DFT results

| crystal | symmetry | case | method | migration barrier for Na by vacancies along the easiest path, by a learned potential [eV] |
|---|---|---|---|---|
| antifluorite sodium oxide | - | ion: Na, by: vacancy, directions: 1 | a learned potential (on structures that it relaxed and DFT didn't) | 0.22 |
| Na4TeO5 | P-1 | ion: Na, by: vacancy, directions: 1 | a learned potential (on structures that it relaxed and DFT didn't) | 0.73 |